{"compound": "CaLa2TiO6", "space_group": "P21/c", "system": "at 300 K", "method": "r²SCAN", "a-axis lattice thermal conductivity of a single 100 nm grain [W/mK]": 2.2, "intragranular κ_lat along the b axis (grain size 100 nm) [W/mK]": 1.9, "single-grain lattice thermal conductivity κl (c axis, 100 nm grain) [W/mK]": 2.2}
{"compound": "Sr4MnTiO8", "space_group": "Cmmm", "system": "600 K", "method": "r²SCAN+U", "a-axis lattice thermal conductivity of a single 100 nm grain [W/mK]": 3.5, "intragranular κ_lat along the b axis (grain size 100 nm) [W/mK]": 2.4, "single-grain lattice thermal conductivity κl (c axis, 100 nm grain) [W/mK]": 3.4}
{"compound": "ZnMn3Cr8S16", "space_group": "R3m", "system": "300 K", "method": "r²SCAN", "a-axis lattice thermal conductivity of a single 100 nm grain [W/mK]": 6.7, "intragranular κ_lat along the b axis (grain size 100 nm) [W/mK]": 6.7, "single-grain lattice thermal conductivity κl (c axis, 100 nm grain) [W/mK]": 6.9}
{"compound": "ThTi2O6", "space_group": "C2/m", "system": "at 300 K", "method": "r²SCAN", "a-axis lattice thermal conductivity of a single 100 nm grain [W/mK]": 2.2, "intragranular κ_lat along the b axis (grain size 100 nm) [W/mK]": 3.7, "single-grain lattice thermal conductivity κl (c axis, 100 nm grain) [W/mK]": 2.0}
{"compound": "BiIn2IrO8", "space_group": "Cmmm", "system": "300 K", "method": "r²SCAN", "a-axis lattice thermal conductivity of a single 100 nm grain [W/mK]": 9.1, "intragranular κ_lat along the b axis (grain size 100 nm) [W/mK]": 6.3, "single-grain lattice thermal conductivity κl (c axis, 100 nm grain) [W/mK]": 12}
{"compound": "AgCuF6", "space_group": "P312", "system": "300 K", "method": "r²SCAN", "a-axis lattice thermal conductivity of a single 100 nm grain [W/mK]": 4.6, "intragranular κ_lat along the b axis (grain size 100 nm) [W/mK]": 4.6, "single-grain lattice thermal conductivity κl (c axis, 100 nm grain) [W/mK]": 9.1}
{"compound": "KPtIO6", "space_group": "P312", "system": "300 K", "method": "r²SCAN", "a-axis lattice thermal conductivity of a single 100 nm grain [W/mK]": 7.8, "intragranular κ_lat along the b axis (grain size 100 nm) [W/mK]": 7.8, "single-grain lattice thermal conductivity κl (c axis, 100 nm grain) [W/mK]": 0.78}
{"compound": "tetradymite (Bi14Te13S8)", "system": "300 K", "method": "r²SCAN+rVV10", "a-axis lattice thermal conductivity of a single 100 nm grain [W/mK]": 1.0, "intragranular κ_lat along the b axis (grain size 100 nm) [W/mK]": 1.0, "single-grain lattice thermal conductivity κl (c axis, 100 nm grain) [W/mK]": 0.26}
{"compound": "YScO3", "space_group": "P63cm", "system": "300 K", "method": "r²SCAN", "a-axis lattice thermal conductivity of a single 100 nm grain [W/mK]": 7.0, "intragranular κ_lat along the b axis (grain size 100 nm) [W/mK]": 7.0, "single-grain lattice thermal conductivity κl (c axis, 100 nm grain) [W/mK]": 5.6}
{"compound": "BaMnAlF7", "space_group": "C2/c", "system": "300 K", "method": "r²SCAN+U", "a-axis lattice thermal conductivity of a single 100 nm grain [W/mK]": 0.83, "intragranular κ_lat along the b axis (grain size 100 nm) [W/mK]": 0.96, "single-grain lattice thermal conductivity κl (c axis, 100 nm grain) [W/mK]": 1.0}
{"compound": "layered LiRhO2", "space_group": "R-3m", "system": "300 K", "method": "r²SCAN", "a-axis lattice thermal conductivity of a single 100 nm grain [W/mK]": 7.1, "intragranular κ_lat along the b axis (grain size 100 nm) [W/mK]": 7.1, "single-grain lattice thermal conductivity κl (c axis, 100 nm grain) [W/mK]": 2.1}
{"compound": "LiVP2O7", "space_group": "P21", "system": "at 600 K", "method": "r²SCAN+U", "a-axis lattice thermal conductivity of a single 100 nm grain [W/mK]": 2.5, "intragranular κ_lat along the b axis (grain size 100 nm) [W/mK]": 2.2, "single-grain lattice thermal conductivity κl (c axis, 100 nm grain) [W/mK]": 2.1}
{"compound": "VCr2Ga", "space_group": "Ama2", "system": "at 600 K", "method": "r²SCAN", "remark": "metallic, and in good metals electrons carry most of the heat; the lattice part leaves out scattering by electrons, so may be too high", "a-axis lattice thermal conductivity of a single 100 nm grain [W/mK]": 7.8, "intragranular κ_lat along the b axis (grain size 100 nm) [W/mK]": 6.5, "single-grain lattice thermal conductivity κl (c axis, 100 nm grain) [W/mK]": 6.5}
{"compound": "LaOS", "space_group": "Cmce", "system": "600 K", "method": "r²SCAN", "a-axis lattice thermal conductivity of a single 100 nm grain [W/mK]": 1.3, "intragranular κ_lat along the b axis (grain size 100 nm) [W/mK]": 2.9, "single-grain lattice thermal conductivity κl (c axis, 100 nm grain) [W/mK]": 2.8}
{"compound": "PdS2", "space_group": "C2/m", "system": "600 K", "method": "r²SCAN+rVV10", "a-axis lattice thermal conductivity of a single 100 nm grain [W/mK]": 0.43, "intragranular κ_lat along the b axis (grain size 100 nm) [W/mK]": 12, "single-grain lattice thermal conductivity κl (c axis, 100 nm grain) [W/mK]": 4.9}
{"compound": "ordered InSb0.5P0.5", "space_group": "I-42d", "system": "300 K", "method": "r²SCAN+rVV10", "a-axis lattice thermal conductivity of a single 100 nm grain [W/mK]": 4.8, "intragranular κ_lat along the b axis (grain size 100 nm) [W/mK]": 4.8, "single-grain lattice thermal conductivity κl (c axis, 100 nm grain) [W/mK]": 4.0}